Relaxed structures from a DFT study of interstitial H at the perfect screw dislocation in SiC (F-43m)

They can include metastable forms and reference structures, such as a clean host or a free molecule. Learned potentials proposed many of the starting structures, and made any amorphous part.

The defect in the dipole's cell (C288HSi288, charge +1), relaxed in r2SCAN:
577
Lattice="16.3671 -15.1168 1.5399 15.8743 15.1168 -1.5401 0 0 12.3218" pbc="T T T"
Si 23.154 7.872 -0.748
C 10.643 7.187 -0.555
C 21.361 7.276 -0.592
Si 10.644 5.302 -0.511
Si 12.425 7.83 -0.454
Si 19.551 10.426 -0.459
C 14.236 4.709 -0.38
C 19.581 4.764 -0.443
Si 16.009 5.36 -0.378
C 16.001 7.245 -0.407
Si 17.78 7.893 -0.439
C 12.421 9.716 -0.422
C 17.771 9.78 -0.395
Si 14.196 10.366 -0.357
Si 14.26 2.823 -0.276
C 14.177 12.252 -0.246
Si 15.939 12.911 -0.218
C 10.921 -0.394 0.046
Si 31.345 0.307 0.021
C 15.882 14.797 -0.024
Si 4.423 0.368 0.069
Si 10.873 -2.281 0.293
C 4.374 2.248 0.299
Si 27.69 2.783 0.325
C 25.904 2.119 0.413
C 9.126 -2.991 0.522
Si 6.148 2.865 0.506
Si 9.094 -4.819 0.6
C 6.145 4.752 0.587
C 23.407 -5.35 0.697
Si 24.064 5.347 0.693
C 24.065 7.232 0.738
C 7.284 -5.363 0.841
Si 7.941 5.33 0.824
C 7.947 7.22 0.788
Si 25.196 -4.745 0.935
C 22.261 4.783 0.917
Si 9.742 7.822 0.943
C 25.172 -2.812 1.024
Si 22.261 2.926 0.992
Si 20.463 7.908 0.986
C 20.46 9.798 1.035
Si 5.422 -2.137 1.145
C 8.27 -0.463 1.12
C 9.804 2.142 1.076
C 11.553 4.683 1.072
Si 13.331 5.327 1.136
Si 18.684 5.387 1.107
C 13.323 7.214 1.102
C 18.68 7.272 1.084
Si 15.101 7.862 1.135
Si 11.525 10.344 1.106
C 3.65 -2.799 1.203
Si 26.969 -2.246 1.226
C 20.496 2.249 1.201
Si 11.574 2.794 1.178
C 16.908 4.739 1.17
C 15.091 9.748 1.174
Si 16.866 10.399 1.172
H 22.571 -2.568 1.303
C 15.163 2.196 1.301
Si 16.926 2.855 1.274
C 16.838 12.284 1.287
Si 20.471 0.366 1.437
C 26.856 -0.371 1.465
C 18.744 -0.287 1.516
Si 9.946 0.264 1.46
Si 15.218 0.311 1.503
C 13.47 -0.35 1.552
C 5.318 -0.257 1.578
Si 1.754 0.339 1.551
Si 28.662 0.283 1.55
C 15.411 -12.922 1.75
Si 13.512 -2.235 1.744
Si 17.178 -12.267 1.773
C 11.752 -2.889 1.849
C 17.081 -2.831 1.759
Si 18.834 -2.161 1.779
C 28.603 2.164 1.811
Si 3.476 2.873 1.842
C 17.155 -10.379 1.879
Si 13.576 -9.794 1.916
Si 18.931 -9.737 1.943
Si 15.345 -7.258 1.919
C 15.336 -5.369 1.881
Si 17.108 -4.721 1.882
C 11.793 -10.442 1.98
C 13.567 -7.906 1.954
C 18.926 -7.847 1.969
C 20.718 -5.318 2.024
Si 11.762 -4.773 1.956
Si 8.179 -2.251 2.009
Si 9.985 -7.286 2.12
Si 20.709 -7.218 2.07
C 9.985 -5.408 2.12
Si 6.998 0.442 2.107
C 7.054 2.307 2.099
Si 24.986 2.803 2.096
Si 22.539 -4.791 2.231
C 24.981 4.692 2.16
C 22.691 -2.937 2.334
Si 23.156 7.879 2.332
Si 6.377 -4.695 2.444
C 8.86 4.692 2.437
C 26.11 -5.41 2.49
C 6.385 -2.794 2.539
Si 23.127 0.429 2.473
C 23.18 2.294 2.486
Si 8.86 2.8 2.498
Si 21.364 5.395 2.498
C 10.639 7.202 2.528
C 21.363 7.276 2.492
C 19.583 4.76 2.636
Si 10.646 5.311 2.569
Si 12.423 7.836 2.626
Si 17.778 7.891 2.641
Si 19.549 10.42 2.621
Si 24.416 -2.275 2.691
Si 19.595 2.879 2.74
C 14.231 4.704 2.7
Si 16.006 5.357 2.702
C 15.999 7.243 2.673
C 12.415 9.723 2.66
C 17.769 9.777 2.685
Si 14.192 10.371 2.724
C 27.882 -2.886 2.753
Si 2.729 -2.175 2.809
C 12.479 2.16 2.78
C 17.829 2.229 2.831
Si 14.251 2.817 2.805
C 14.168 12.258 2.837
Si 29.647 -2.234 2.851
Si 15.934 12.913 2.865
C 21.445 -0.287 2.976
C 29.598 -0.348 3.039
Si 12.529 0.279 3.041
Si 17.864 0.346 3.029
C 10.729 -0.377 3.13
C 2.631 -0.292 3.059
C 16.123 -0.319 3.068
Si 26.083 0.27 3.141
Si 31.351 0.309 3.084
Si 4.365 0.359 3.142
C 15.869 14.799 3.061
C 18.077 -12.891 3.291
Si 14.505 -12.299 3.323
C 14.417 -2.865 3.298
Si 16.175 -2.205 3.265
C 14.479 -10.411 3.432
Si 16.255 -9.762 3.428
C 18.018 -5.337 3.448
Si 14.437 -4.751 3.412
C 19.782 -2.802 3.371
Si 10.831 -2.253 3.373
C 4.372 2.25 3.381
Si 27.702 2.798 3.416
C 19.828 -10.359 3.49
C 16.246 -7.873 3.46
Si 12.67 -7.285 3.512
Si 18.025 -7.229 3.492
C 12.666 -5.401 3.482
Si 19.799 -4.698 3.514
Si 21.557 -2.15 3.497
C 24.41 -0.474 3.478
C 25.93 2.144 3.518
Si 10.895 -9.807 3.567
Si 21.608 -9.734 3.633
C 10.89 -7.926 3.615
C 21.611 -7.852 3.645
C 9.044 -2.821 3.598
Si 6.137 2.919 3.598
Si 9.064 -4.744 3.678
C 6.14 4.78 3.676
Si 23.413 -7.284 3.831
C 23.43 -5.416 3.81
Si 24.06 5.34 3.771
C 24.063 7.228 3.814
C 7.279 -5.346 3.922
Si 7.946 5.33 3.913
C 7.953 7.212 3.881
Si 25.238 -4.842 4.028
C 22.265 4.751 4.001
Si 9.745 7.815 4.048
C 25.304 -3.012 4.142
Si 22.273 2.866 4.077
Si 20.459 7.906 4.066
C 20.453 9.79 4.117
Si 5.423 -2.158 4.223
C 9.784 2.115 4.178
C 11.546 4.673 4.153
C 16.907 4.738 4.249
Si 13.328 5.323 4.216
Si 18.682 5.385 4.185
C 13.321 7.211 4.181
C 18.677 7.269 4.163
Si 15.1 7.861 4.214
Si 11.527 10.335 4.205
C 3.65 -2.81 4.281
Si 27.033 -2.283 4.328
C 20.499 2.24 4.275
Si 11.564 2.779 4.265
Si 16.925 2.854 4.35
C 15.091 9.749 4.253
Si 16.868 10.4 4.251
C 15.161 2.195 4.376
C 16.842 12.288 4.365
Si 20.543 0.362 4.495
C 13.467 -0.354 4.598
C 27.054 -0.393 4.556
C 5.259 -0.292 4.635
C 18.78 -0.287 4.591
Si 1.752 0.34 4.642
Si 15.213 0.309 4.562
Si 28.748 0.281 4.636
Si 6.978 0.415 4.623
Si 9.898 0.239 4.717
C 15.412 -12.921 4.827
C 17.086 -2.83 4.84
Si 13.508 -2.239 4.809
Si 18.85 -2.17 4.847
Si 17.179 -12.267 4.851
C 11.747 -2.896 4.905
C 28.624 2.164 4.892
Si 3.475 2.874 4.926
C 17.155 -10.38 4.959
Si 13.58 -9.789 4.999
Si 18.931 -9.737 5.022
C 13.569 -7.902 5.037
C 18.925 -7.849 5.049
Si 15.347 -7.256 5.001
C 15.337 -5.368 4.963
Si 11.76 -4.778 5.024
Si 17.111 -4.719 4.961
C 11.8 -10.432 5.066
Si 20.708 -7.221 5.148
C 20.704 -5.33 5.099
C 22.502 -2.836 5.147
Si 9.983 -7.289 5.182
C 9.982 -5.41 5.169
C 24.394 -0.475 5.157
C 7.043 2.237 5.158
Si 24.965 2.8 5.178
C 24.971 4.693 5.242
Si 22.497 -4.729 5.251
Si 8.172 -2.302 5.265
Si 23.153 7.871 5.412
Si 6.366 -4.71 5.532
Si 24.312 -2.304 5.525
C 8.853 4.682 5.519
C 26.116 -5.423 5.612
C 6.366 -2.822 5.641
C 8.262 -0.473 5.606
C 23.165 2.241 5.589
Si 8.84 2.79 5.579
Si 21.36 5.396 5.567
C 10.646 7.182 5.612
C 21.36 7.274 5.567
C 19.581 4.758 5.712
Si 10.646 5.299 5.653
Si 12.427 7.827 5.71
Si 17.779 7.894 5.72
C 12.424 9.712 5.744
Si 19.551 10.426 5.702
Si 19.591 2.876 5.809
C 14.234 4.709 5.78
Si 16.008 5.36 5.781
C 16 7.246 5.753
C 17.771 9.781 5.765
Si 14.197 10.365 5.807
C 27.89 -2.898 5.869
Si 2.735 -2.169 5.888
C 12.496 2.163 5.861
C 17.824 2.227 5.906
Si 14.258 2.823 5.883
C 14.179 12.251 5.921
Si 15.941 12.911 5.946
Si 29.648 -2.238 5.95
Si 26.032 0.245 6.041
C 2.661 -0.285 6.143
C 16.106 -0.318 6.14
C 21.381 -0.293 6.094
Si 12.611 0.279 6.117
Si 17.859 0.344 6.089
Si 23.102 0.421 6.12
C 15.883 14.797 6.138
C 10.919 -0.394 6.205
C 29.598 -0.352 6.155
Si 31.347 0.308 6.184
Si 4.423 0.369 6.231
Si 16.166 -2.203 6.336
C 18.075 -12.89 6.373
Si 14.514 -12.294 6.405
C 14.405 -2.861 6.375
C 14.484 -10.409 6.513
Si 16.258 -9.761 6.508
C 16.247 -7.873 6.541
C 18.015 -5.34 6.528
Si 14.431 -4.748 6.491
C 19.767 -2.809 6.458
Si 10.872 -2.282 6.452
Si 21.539 -2.157 6.528
C 4.375 2.249 6.461
Si 27.691 2.783 6.487
C 19.829 -10.355 6.572
Si 10.889 -9.803 6.648
Si 12.665 -7.281 6.593
Si 18.024 -7.229 6.571
C 12.657 -5.394 6.562
Si 19.793 -4.7 6.59
C 25.908 2.118 6.576
Si 21.608 -9.723 6.723
C 10.881 -7.913 6.696
C 21.611 -7.838 6.729
C 9.125 -2.992 6.682
Si 6.148 2.866 6.667
C 6.145 4.754 6.749
Si 9.093 -4.819 6.761
Si 23.408 -7.25 6.897
C 23.408 -5.354 6.857
Si 24.064 5.348 6.853
C 7.946 7.225 6.949
C 24.065 7.233 6.898
C 7.284 -5.364 7.001
Si 7.94 5.333 6.987
Si 25.195 -4.752 7.098
Si 22.257 2.929 7.146
C 22.26 4.786 7.076
Si 9.742 7.823 7.106
Si 20.463 7.909 7.145
C 25.174 -2.824 7.183
C 9.805 2.141 7.238
C 11.554 4.681 7.235
C 18.68 7.272 7.241
C 20.46 9.798 7.195
Si 5.422 -2.136 7.306
C 8.269 -0.463 7.28
Si 11.575 2.793 7.34
C 16.907 4.739 7.328
Si 13.332 5.326 7.297
Si 18.683 5.388 7.261
C 13.325 7.212 7.265
Si 15.102 7.861 7.296
C 15.093 9.747 7.336
Si 11.522 10.341 7.269
Si 16.867 10.398 7.334
C 3.65 -2.799 7.364
Si 26.965 -2.252 7.394
C 20.488 2.257 7.354
Si 16.923 2.855 7.427
C 16.84 12.284 7.449
C 15.16 2.196 7.458
C 26.855 -0.375 7.628
Si 9.945 0.264 7.621
Si 20.472 0.375 7.569
C 13.466 -0.351 7.709
C 5.318 -0.256 7.739
C 18.74 -0.286 7.671
Si 1.755 0.34 7.713
Si 15.213 0.311 7.656
Si 28.661 0.281 7.712
C 15.413 -12.921 7.911
Si 17.179 -12.266 7.934
C 17.07 -2.832 7.914
Si 13.508 -2.236 7.898
Si 18.824 -2.167 7.909
C 17.156 -10.378 8.04
C 15.333 -5.37 8.041
Si 17.105 -4.721 8.037
C 11.749 -2.89 8.008
C 28.603 2.162 7.973
Si 3.476 2.875 8.003
C 11.793 -10.441 8.142
Si 13.576 -9.794 8.077
Si 18.931 -9.735 8.103
C 13.566 -7.906 8.115
C 18.926 -7.845 8.13
Si 15.344 -7.258 8.079
Si 11.761 -4.774 8.116
Si 20.709 -7.212 8.229
C 20.706 -5.316 8.181
C 22.513 -2.8 8.215
Si 8.179 -2.251 8.169
Si 9.984 -7.286 8.281
C 9.984 -5.408 8.281
Si 22.499 -4.705 8.327
Si 6.998 0.443 8.268
C 7.054 2.308 8.26
Si 24.983 2.808 8.254
C 24.98 4.696 8.321
Si 23.156 7.881 8.492
Si 6.377 -4.695 8.605
Si 23.121 0.453 8.628
C 23.172 2.312 8.646
C 8.861 4.694 8.598
C 26.108 -5.411 8.653
C 6.385 -2.794 8.7
Si 8.86 2.801 8.659
Si 10.647 5.313 8.731
Si 21.362 5.4 8.657
C 10.64 7.204 8.689
C 21.363 7.28 8.652
Si 24.308 -2.249 8.764
C 19.58 4.771 8.793
C 16.001 7.242 8.834
Si 12.424 7.835 8.788
Si 17.779 7.89 8.802
C 12.415 9.723 8.821
C 17.771 9.776 8.846
Si 19.55 10.42 8.782
C 27.877 -2.89 8.917
C 12.48 2.159 8.941
Si 19.585 2.896 8.886
C 14.232 4.703 8.861
Si 16.008 5.356 8.862
Si 14.192 10.369 8.886
Si 2.73 -2.175 8.971
Si 29.644 -2.236 9.015
C 17.823 2.235 8.986
Si 14.252 2.816 8.966
C 14.167 12.257 8.998
Si 15.934 12.912 9.026
C 21.42 -0.235 9.136
C 29.595 -0.35 9.202
C 2.631 -0.292 9.22
C 16.112 -0.318 9.222
Si 12.529 0.278 9.201
Si 31.349 0.308 9.245
Si 17.847 0.353 9.17
C 15.868 14.798 9.222
C 10.729 -0.377 9.292
Si 26.07 0.268 9.294
Si 4.366 0.359 9.303
Si 16.154 -2.203 9.41
C 18.078 -12.89 9.453
Si 14.504 -12.3 9.484
C 14.405 -2.866 9.454
C 19.744 -2.792 9.526
Si 10.83 -2.253 9.534
Si 21.492 -2.098 9.513
C 4.373 2.251 9.542
C 14.478 -10.412 9.593
Si 16.255 -9.762 9.589
C 16.245 -7.873 9.621
C 12.664 -5.401 9.642
C 18.013 -5.335 9.608
Si 14.433 -4.752 9.571
C 24.385 -0.461 9.629
Si 27.699 2.797 9.576
C 19.829 -10.357 9.651
Si 10.895 -9.806 9.728
Si 12.669 -7.285 9.673
Si 18.023 -7.229 9.651
Si 19.79 -4.696 9.667
C 25.924 2.145 9.677
Si 21.609 -9.73 9.793
C 10.89 -7.925 9.776
C 21.609 -7.845 9.804
Si 9.064 -4.743 9.838
C 9.044 -2.82 9.759
Si 6.137 2.921 9.758
C 6.14 4.783 9.835
C 23.405 -5.362 9.936
Si 24.06 5.345 9.931
Si 23.402 -7.253 9.973
C 7.947 7.229 10.029
C 24.063 7.231 9.975
C 7.28 -5.345 10.083
Si 7.944 5.34 10.067
Si 25.219 -4.821 10.173
Si 22.267 2.883 10.233
C 22.263 4.761 10.162
Si 9.742 7.826 10.202
Si 20.46 7.907 10.228
C 25.243 -2.991 10.257
C 9.786 2.115 10.339
C 11.548 4.673 10.314
Si 18.682 5.387 10.347
C 13.322 7.211 10.342
C 18.678 7.27 10.325
C 20.454 9.791 10.278
C 3.651 -2.81 10.443
Si 5.424 -2.158 10.384
C 20.482 2.28 10.426
Si 11.565 2.78 10.427
C 16.908 4.739 10.411
Si 13.329 5.322 10.377
Si 15.102 7.861 10.375
C 15.092 9.748 10.413
Si 11.522 10.339 10.359
Si 16.869 10.399 10.412
Si 27.002 -2.28 10.471
C 15.162 2.195 10.539
Si 16.924 2.856 10.511
C 16.842 12.287 10.526
Si 20.496 0.429 10.608
C 27.04 -0.391 10.711
C 18.754 -0.269 10.737
Si 15.211 0.31 10.722
C 13.467 -0.354 10.76
C 5.26 -0.291 10.795
Si 1.751 0.339 10.803
Si 28.74 0.279 10.795
Si 6.979 0.416 10.783
Si 9.899 0.239 10.879
C 15.412 -12.922 10.988
Si 17.178 -12.268 11.012
C 17.048 -2.831 10.991
Si 13.506 -2.239 10.971
Si 18.771 -2.149 10.956
C 17.155 -10.38 11.12
C 15.334 -5.369 11.124
Si 17.104 -4.723 11.12
C 11.747 -2.896 11.067
C 28.62 2.163 11.052
Si 3.475 2.874 11.087
C 11.799 -10.433 11.226
Si 13.578 -9.79 11.16
Si 18.931 -9.738 11.183
C 13.568 -7.903 11.198
C 18.924 -7.848 11.21
Si 15.345 -7.257 11.162
Si 11.76 -4.778 11.185
Si 9.983 -7.288 11.343
Si 20.706 -7.223 11.308
C 9.982 -5.409 11.33
C 20.698 -5.326 11.257
C 22.499 -2.833 11.292
C 24.378 -0.466 11.302
C 7.043 2.239 11.318
Si 24.963 2.803 11.335
Si 22.484 -4.731 11.408
Si 8.173 -2.302 11.427
C 24.97 4.694 11.402
Si 6.367 -4.709 11.694
Si 24.311 -2.283 11.675
C 23.158 2.248 11.745
Si 8.84 2.793 11.737
C 8.852 4.686 11.675
Si 21.361 5.399 11.731
C 26.106 -5.408 11.761
C 6.367 -2.822 11.803
C 8.263 -0.472 11.767
C 27.875 -2.894 12.016
Si 2.735 -2.17 12.049
C 12.498 2.164 12.023
Si 19.589 2.886 11.979
Si 29.641 -2.238 12.105
C 17.825 2.231 12.072
C 21.332 -0.214 12.193
Si 26.028 0.249 12.201
Si 21.267 -2.011 12.253
C 29.594 -0.353 12.313
C 2.661 -0.286 12.304
C 16.106 -0.317 12.305
Si 12.613 0.279 12.28
Si 17.854 0.351 12.255
Si 23.096 0.434 12.26
C 18.075 -12.89 12.534
C 14.404 -2.861 12.54
Si 16.16 -2.201 12.506
Si 14.511 -12.295 12.565
C 19.696 -2.808 12.585
C 14.483 -10.409 12.673
C 19.829 -10.356 12.733
Si 16.257 -9.761 12.669
C 16.247 -7.873 12.702
Si 18.024 -7.231 12.733
C 12.657 -5.394 12.724
C 18.017 -5.338 12.691
Si 14.43 -4.749 12.654
Si 10.888 -9.803 12.808
Si 12.665 -7.281 12.754
Si 19.796 -4.713 12.751
Si 21.609 -9.724 12.884
C 10.881 -7.913 12.856
C 21.611 -7.839 12.888
Si 23.408 -7.251 13.054
